Simulation summary

1. Mo(110) slab with a p(2×1) array of O adatoms in threefold-coordinated hollows (½ monolayer), surface O atom (bonded to 3 Mo, and to Si of the adsorbate; 0.3 Å above the adsorbate-free surface's top heavy atom) beside reacted SiMe3Cl (split into C3H9Si (on O) and Cl (on Mo)), θ = 0.89 nm⁻²: r²SCAN+rVV10 (remark: other products may be lower) shortest O–Mo bond 2.12 angstrom, longest O–Mo bond length 2.25 angstrom, O–Si bond length to the adsorbate 1.72 angstrom